CdMn5Cl12 (C2/m)
functional: r2SCAN+U+rVV10
energy of formation: -1.59 eV per atom

GdCoAl<sub>5</sub> (No. 123)
functional: r²SCAN
energy of formation: -0.44 eV per atom

Ti<sub>2</sub>PdSn (No. 123)
functional: r²SCAN
energy of formation: -0.51 eV per atom

Fr<sub>5</sub>I<sub>2</sub>Cl<sub>3</sub> (No. 12)
functional: r2SCAN+rVV10
energy of formation: -1.99 eV per atom

Sc<sub>4</sub>Pd<sub>2</sub>AgGa (No. 166)
functional: r²SCAN
energy of formation: -0.68 eV per atom

KH<sub>2</sub>PO<sub>4</sub> (No. 2)
functional: r²SCAN
energy of formation: -1.96 eV per atom
measured: KH2PO4 (I-42d): formation enthalpy = -375 kcal/mol

Ag2Au5Al (Pbam)
functional: r²SCAN
energy of formation: -0.15 eV per atom

Sc2AsO2 (I4/mmm)
functional: r²SCAN
energy of formation: -2.80 eV per atom

K(O<sub>2</sub>)F<sub>2</sub> (No. 12)
functional: r2SCAN+rVV10
energy of formation: -1.23 eV per atom

CoNiRhPt (No. 119)
functional: r²SCAN
energy of formation: -0.10 eV per atom

BaYbI4 (P2/m)
functional: r2SCAN+rVV10
energy of formation: -1.85 eV per atom

RbMnRhCl<sub>6</sub> (No. 149)
functional: r2SCAN+U+rVV10
energy of formation: -1.42 eV per atom

C<sub>15</sub>H<sub>5</sub>BBr<sub>2</sub>Cl<sub>4</sub>F<sub>2</sub>N<sub>2</sub>O (No. 2)
functional: r2SCAN+rVV10
energy of formation: -0.29 eV per atom

Mg<sub>4</sub>RhPd<sub>2</sub>Ag (No. 166)
functional: r²SCAN
energy of formation: -0.53 eV per atom

Ca<sub>2</sub>MnNi<sub>4</sub>Ge<sub>3</sub> (No. 115)
functional: r²SCAN
energy of formation: -0.47 eV per atom

Y<sub>8</sub>PtIn<sub>2</sub> (No. 12)
functional: r²SCAN
energy of formation: -0.47 eV per atom